Calculated properties

Si vacancy near the SiO₂/Si₀.₇₅Ge₀.₂₅(110) interface (Si₀.₇₅Ge₀.₂₅ strained to Si), 8.7-Å depth into Si₀.₇₅Ge₀.₂₅ relative to interface 1, bonded to 4 Si atoms by HSE06 (remark: one site in one model; a nearby site is lower; a lower state of another sort isn't counted; this method missed its lab check) => ε_vert(0→-1) − E_VBM(Si₀.₇₅Ge₀.₂₅) 0.75 eV, E_relax after vertical transition (0 → -1) 0.23 eV, ε_vert(-1→0) − E_VBM(Si₀.₇₅Ge₀.₂₅) 0.29 eV, E_relax after vertical transition (-1 → 0) 0.23 eV, ΔQ (0/-1) 4.3 amu^½ Å